Y3Pt2Au [Cmmm] | r²SCAN | unscreened plasma energy of free electrons: 6.16 eV | least unscreened plasma energy over polarisations: 5.68 eV | lowest plasmon: 11.17 eV | plasmonic quality −ε1/ε2 at 633 nm: 0.22 | sunlight absorbed by an opaque piece: 38 % | daylight through a 10 nm film: 48 %